the gas-phase dissociative electron attachment e⁻ + Zr(NH2)(NMe2)2 → Zr(NMe2)2⁻ + NH2 was studied in B2GP-PLYP-D3(BJ)//ωB97X-D3(BJ) (remark: not checked against measurements; spin-contaminated), where its thermochemical threshold E_th(0 K) equals 4.18 eV. Within B2GP-PLYP-D3(BJ)//ωB97X-D3(BJ), the gas-phase ion-pair formation e⁻ + GeH(NH2)3 → Ge(NH2)3⁺ + H⁻ + e⁻ (remark: not checked against measurements) is found to have a thermochemical threshold E_th(0 K) of 8.88 eV. Within ωB97M-V//ωB97X-D3(BJ), the gas-phase dissociative ionization e⁻ + InMe2Br → InMeBr⁺ + CH3 + 2 e⁻ (remark: not checked against measurements) is found to have a thermochemical threshold E_th(0 K) of 9.50 eV. the gas-phase dissociative electron attachment e⁻ + Sb(SiMe3)3 → Sb(SiMe3)2⁻ + SiMe3 was studied in r2SCAN-D4//ωB97X-D3(BJ) (remark: not checked against measurements), where its thermochemical threshold E_th(0 K) equals 0.86 eV.